First-principles data

1. Nb$_2$P$_3$ [P$\bar{6}$m2]: GGA-PBEsol formation energy -0.79 eV per atom